First-principles data

Within r²SCAN+rVV10, tetragonal potassium hexachlorostannate(IV) is found to have a number of 3p electrons per potassium atom in filled states of 6.0, a K 3p-band center vs. VBM (occupied states) of -11.30 eV, a number of 5s electrons per tin atom in filled states of 1.0, a Sn 5s-band center vs. VBM (occupied states) of -7.57 eV, a number of 5p electrons per tin atom in filled states of 1.8 and a number of 3p electrons per chlorine atom in filled states of 5.5. TiPdPt intermetallic (Pnma, no. 62) was studied in r²SCAN, where its average QTAIM atomic volume of Ti equals 9.3 Å^3, its average QTAIM atomic volume of Pd equals 16.7 Å^3 and its average QTAIM atomic volume of Pt equals 19.6 Å^3. BaMnCm2S5 (I4/mcm) was studied in r²SCAN, where its magnitude of C_Q(Mn) equals 28.8 MHz and its Mn NQR frequency ν_NQR (highest line) equals 8.63 MHz. CuAlTeO6 (P42nm, no. 102) was studied in r²SCAN, where its Curie-Weiss temperature θ_CW equals -112 K. Within r²SCAN + spin-orbit coupling, SrCaTiO4 (strontium calcium titanium oxide) (I4mm, no. 107) is found to have an E_g (r2SCAN+SOC) of 2.39 eV. Within r²SCAN, CsEuTe3O8 (P-1, no. 2) is found to have a magnitude of m_s(Eu) with SOC of 5.94 μB and a total spin magnetization with SOC of 5.98 μB per formula unit. K2Na2IrO4 (potassium sodium iridium oxide) (P21/c, no. 14) was studied in r²SCAN, where its ∂E_g/∂p equals -13.2 meV/GPa, its calculated change in band gap per unit volumetric strain equals 0.67 eV, its calculated volume deformation potential of the minimum direct band gap equals 0.68 eV, its logarithmic volume derivative of the magnetic moment equals 0.07 and its hydrostatic bulk modulus equals 51.0 GPa. TlBaBiBr6 (thallium barium bismuth bromide) (P-31c, no. 163) was studied in r²SCAN+rVV10, where its number of 6s electrons per thallium atom in filled states equals 2.0, its Tl 6s-band center vs. VBM (occupied states) equals -3.51 eV, its number of 6p electrons per thallium atom in filled states equals 0.8, its number of 5p electrons per barium atom in filled states equals 6.0, its Ba 5p-band center vs. VBM (occupied states) equals -11.88 eV and its number of 6s electrons per bismuth atom in filled states equals 2.0. Within r²SCAN+rVV10, Sr2ScAlSe5 (strontium scandium aluminum selenide) (Cmc21, no. 36) is found to have an effective mass of electrons along the crystallographic a axis of 0.33 m_e, a c-axis electron effective mass of 0.72 m_e and an electron effective mass along b of 2.6 m_e. Within r²SCAN+rVV10, Ag4HfTe4 (silver hafnium telluride) (I-42m, no. 121) is found to have a number of 4d electrons per silver atom in filled states of 9.9, an Ag 4d-band center vs. VBM (occupied states) of -4.01 eV, a number of 5d electrons per hafnium atom in filled states of 3.1, a Hf 5d-band center vs. VBM (occupied states) of -2.36 eV, a number of 5s electrons per tellurium atom in filled states of 1.8 and a Te 5s-band center vs. VBM (occupied states) of -11.14 eV. NiAuSn6 (R-3) was studied in r²SCAN, where its L* equals 91, its CIE 1976 a* coordinate equals 1, its b* (CIELAB color) equals 0.00 and its CIELAB chroma C* equals 2. Within r²SCAN, Ti3Ta3Pt2 intermetallic (R32, no. 155) is found to have a number of 3d electrons per titanium atom in filled states of 2.9, an occupied Ti 3d band center relative to the Fermi level of -1.59 eV, a number of 5d electrons per tantalum atom in filled states of 4.1, an occupied Ta 5d band center relative to the Fermi level of -2.12 eV, a number of 5d electrons per platinum atom in filled states of 8.7 and an occupied Pt 5d band center relative to the Fermi level of -4.39 eV. Ni3Pt2Ga8 (Cmmm) was studied in r²SCAN, where its L* equals 77, its CIE 1976 a* coordinate equals 4, its b* (CIELAB color) equals 4 and its CIELAB chroma C* equals 6. Within r²SCAN, Sr3AgIn (Cmcm) is found to have a bare conduction-electron plasma energy E_p of 3.10 eV, a minimum Drude plasma frequency over polarization directions of 2.72 eV, a lowest plasmon energy of 9.19 eV, a −ε_1/ε_2 at 633 nm of 0.93, an absorptance averaged over the solar spectrum in the opaque limit of 39 % and a daylight transmittance of a 10 nm film of 54 %. Cr2TiO4 (I41/amd) was studied in HSE06, where its calculated E_g equals 2.75 eV. Within r²SCAN, IrSnAs (iridium tin arsenide) (P21/c, no. 14) is found to have a bulk resistivity times mean free path along the axis where the product is largest of 36.8 ×10⁻¹⁶ Ω m². Within r²SCAN+rVV10 shifted to the HSE06 gap, C11H11NO4 (P21, no. 4) is found to have a refractive index in the long-wavelength limit of 1.69, an electronic dielectric constant of 2.87, a real part of the complex refractive index at 589 nm of 1.72, a long-wavelength birefringence of 0.182, a birefringence at a wavelength of 589 nm of 0.200 and an Abbe value of 33. Within r²SCAN, Ca3In2Ga (P-3m1) is found to have an absorption cross section per unit volume of a small sphere in water from 400 to 700 nm of 24 μm²/μm³ and an absorption cross section per unit volume of a small sphere in water from 700 to 1350 nm of 5.8 μm²/μm³. Within r²SCAN, LaCr2Al20 (Fd-3m) is found to have a Cr atomic magnetic moment μ(Cr) of 1.76 μB. CoRhIr2 (Cm) was studied in r²SCAN, where its minimum Co–Rh interatomic distance equals 2.64 angstrom, its minimum Rh–Ir interatomic distance equals 2.64 angstrom and its d_NN(Ir–Ir) equals 2.65 angstrom. Within HSE06, Na3ScRh2O6 (sodium scandium rhodium oxide) (C2/m, no. 12) is found to have a calculated E_g of 3.51 eV. Within r²SCAN+rVV10, K4Np3S8 (R-3m) is found to have an energy above the ground-state hull of 85 meV atom⁻¹, an atomization energy per atom of 4.57 eV atom⁻¹ and a theoretical density of 4.13 g cm⁻³. CsNpAu2Sb2 (P-3m1) was studied in r²SCAN+rVV10, where its magnetization equals 0.26 T and its degree of spin polarisation at the Fermi energy equals 57 %. Within r²SCAN, Ba2InHfO6 (barium indium hafnium oxide) (Fm-3m, no. 225) is found to have a bare conduction-electron plasma energy E_p of 2.13 eV, a lowest plasmon energy of 1.43 eV, a transparency bandwidth above the plasmon resonance of 4.73 eV, an absorptance averaged over the solar spectrum in the opaque limit of 76 %, a daylight transmittance of a 10 nm film of 96 % and an average interband contribution to Im(ε) in the 800–2500 nm range of 1.7.